Calculated properties

| formula | symmetry | system | method | remark | result |
|---|---|---|---|---|---|
| Cs4WSeO6 | P3, no. 143 | - | HSE06@PBE | - | computed minimum direct band gap 3.575 eV |
| LiCo2 | P63/mmc, no. 194 | no spin | PBE | doubtful: it includes the strain energy of another functional's geometry | ΔE vs. the FM-initialized calculation 209.5 meV per Co atom |